Simulation summary

ordered Mg₀.₅Cd₀.₅Se₀.₅S₀.₅ (P3m1, #156) | AMSET without the carriers' screening of phonons (r2SCAN's bands fitted to HSE06's, with spin-orbit coupling) | μ_h (AMSET, 900 K): 5 cm2/V·s | p-type PF_max (AMSET, 900 K): 6.7 μW/(cm K²) | AMSET thermopower at 900 K for 10¹⁹ cm⁻³ hole doping: 450 μV/K | figure of merit zT at 900 K and optimal hole doping, using an assumed value of κ_l: 0.37 | second-best-axis μ_p at 900 K computed with AMSET: 7 cm2/V·s | hole POP scattering rate at 900 K (undoped crystal): 364.0 per ps
N3 P1 Si1 (Cc, #9) | G0W0 from r2SCAN, before the exciton | calculated G₀W₀ quasiparticle gap (excitonic effects neglected): 6.71 eV
As1 Nb1 O5 (P4/n, #85) | DD-r2SCANH with spin-orbit coupling | DD-r2SCANH minimum direct gap minus fundamental gap: 0.22 eV
Sr2TeI2 (R-3m) | HSE06+D3 | calculated smallest direct band-gap energy E_g,dir: 4.08 eV | ρ_calc: 4.66 g/cm3 | energy above the lowest-energy combination of other phases: 19 meV/atom
Ge1 Pt1 Se1 (010) surface (Pca2₁, #29) | r2SCAN+rVV10 | ionization energy: 5.64 eV
Ba1 C1 Cu1 F2 O3 (Pbcm, #57) | r2SCAN+U+rVV10 | ρ_calc: 5.08 g/cm3 | energy above the lowest-energy combination of other phases: -36 meV/atom
O6 Pb1 Ti2 (201̄) surface (C2/m, #12) | r2SCAN meta-GGA | specific surface energy: 0.94 J m-2
chalcopyrite zinc silicon nitride (110) surface | r2SCAN meta-GGA | specific surface energy: 2.32 J m-2
O8 Ti3 Zn2 (P6₃mc, #186) | r2SCAN+U | calculated E_gap: 2.89 eV
Li4TiS4 (I-42m) | DD-RSH-CAM | calculated E_gap: 4.76 eV
Cr1 Ge1 O4 (I4₁md, #109) | HSE06 hybrid DFT | calculated smallest direct band-gap energy E_g,dir: 1.11 eV
orthorhombic Sr2Si (Pnma) | phonons at Γ and the response to a field (r2SCAN) | static permittivity entered in the AMSET transport calculation: 25.0 | effective polar phonon energy: 25 meV
cinnabar-type mercury selenide (P3₂21, #154) | r2SCAN+rVV10 | ρ_calc: 8.89 g/cm3 | energy above the lowest-energy combination of other phases: -157 meV/atom | cohesive energy (E_coh): 1.98 eV atom⁻¹ [measured: HgSe (F-43m): cohesive energy 344 kJ/mol, or 1.78 eV per atom (heats of formation); HgSe (sphalerite, F-43m): density 8.25 g/cm³]
ErNi2P2 (I4/mmm) | phonons alone in r2SCAN, at 300 K | mean free path of conduction electrons at 300 K with the r2SCAN meta-GGA: 9.9 nm
B3 Bi1 Cd4 O10 (Cm, #8) | HSE06 hybrid DFT | calculated smallest direct band-gap energy E_g,dir: 4.20 eV
Mg2GaSbN4 (Pmn21), (010) surface | r2SCAN+rVV10 | specific surface energy: 1.49 J m-2
Cr1 O5 Ti2 (P1̄, #2) | r2SCAN+U | mean free path at which the normalized cumulative κ_ph reaches 0.5 at 600 K in r²SCAN+U BTE calculations: 22.4 nm | four-phonon scattering fraction for heat-carrying modes at 600 K from the Boltzmann transport equation with r2SCAN+U: 6.5 %
B1 Fe1 Mn1 (C2/m, #12) | r2SCAN+DMFT at 600 K with a fixed double counting | relative change in resistivity for a tenfold reduction in the assumed scattering rate: 21 % | S²σ (paramagnetic, DMFT, T = 600 K): 0.0 μW/(cm K²) | electronic contribution to the thermal conductivity of the paramagnetic phase at 600 K (DMFT): 18.1 W m⁻¹ K⁻¹
B1 Ca1 O18 Sc9 Zr1 (P6₃/m, #176) | r2SCAN meta-GGA | formation enthalpy: -3.67 eV atom⁻¹
Cu2 Mg1 Si1 Te4 (I4̄2m, #121), gap: HSE06, wavelength: 1310, height: 262 | an index that was given by hand (remark: with an index that was given by hand) | minimum waveguide pitch (two guides, λ = 1310 nm): 997 nm | largest principal refractive index at 1310 nm: 3.12
Cr3 Pt5 (Cmmm, #65) | r2SCAN meta-GGA | ρ_calc: 16.10 g/cm3 | energy above the lowest-energy combination of other phases: 27 meV/atom | cohesive energy (E_coh): 5.26 eV atom⁻¹ | total DOS at the Fermi energy: 0.85 per eV per atom
C1 La4 O3 (Cmmm, #65) | Meep, on r2SCAN+rVV10 | extinction ratio of the wire-grid polariser at a wavelength of 193 nm: 37.1 dB | WGP transmission T (λ = 193 nm): 27 %
Ba1 Cu2 Sn2 (C2/m, #12) | r2SCAN+rVV10 | ratio of the second-largest to the largest principal plasma energy: 0.93 | flat-surface absorptance averaged over the solar spectrum: 49 % | luminous transmittance in daylight (10 nm film): 27 % | plasmonic figure of merit −ε′/ε″ at 633 nm: 0.00 | 633 nm reflectivity: 48 % | polarization contrast in reflectance at 633 nm: 10 points
Er1 I6 Li2 Na1 (C2, #5) | r2SCAN+rVV10 | formation enthalpy: -1.48 eV atom⁻¹
Ca3MgTe4 (R-3m) | r2SCAN meta-GGA | electronic dielectric permittivity ε_el (r2SCAN meta-GGA): 6.24
In1 Sb1 Se1 (Pnma, #62) | r2SCAN+rVV10 | formation enthalpy: -0.42 eV atom⁻¹
Al3 O7 Sm1 Sr1 (Cmm2, #35) | fully quasi-harmonic phonons in HSE06 (with r2SCAN's k-mesh correction) | average linear thermal expansion coefficient at 300 K (HSE06, full QHA): 7.2 ×10⁻⁶ K⁻¹
zinc-blende GaP (F-43m) | HSE06 hybrid DFT | lattice contribution to the thermal conductivity at 300 K, maximum over all directions (Boltzmann transport, HSE06): 106.38 W m⁻¹ K⁻¹
Cu1 Rh1 V6 (210) surface (Pm3̄, #200) | r2SCAN meta-GGA | WF: 4.13 eV
Ge1 K2 Se4 (P2₁/c, #14) | r2SCAN+rVV10 | shear modulus of elasticity: 8 GPa | E-modulus: 20 GPa
Zn4Si2O7(OH)2·H2O (Imm2) | r2SCAN meta-GGA | electronic dielectric permittivity ε_el (r2SCAN meta-GGA): 2.67
NaSc2S3 (P-3m1), (0001) surface | r2SCAN meta-GGA | WF: 1.55 eV